Calculations on gaseous MoI4 (name: molybdenum tetraiodide) with r²SCAN-D4//ωB97X-D3(BJ) (remark: not checked against measurements; probably a little low, as the bonds to iodine come out too short) yield an E(neutral) − E(anion) with both at the neutral equilibrium geometry of 2.21 eV and a vertical detachment energy (VDE) of the anion of 3.06 eV.